crystal  case  method  remark  ground-state intrinsic atomic orbital (IAO) charge on the sulfur atom [e]
amorphous Al<sub>2</sub>O<sub>3</sub>/monolayer MoS<sub>2</sub> stack  S atom (bonded to 3 Mo at 2.36 to 2.37 Å; 3.2 Å from the defect's centre; 1.5 Å into the monolayer MoS2 from the other interface) at an S vacancy (charge -1; spin moment 1 μB; 1.6 Å into the monolayer MoS2 from the interface) in a stack  HSE06 on HSE06+D3(BJ) geometries  one small model of the interface  -0.19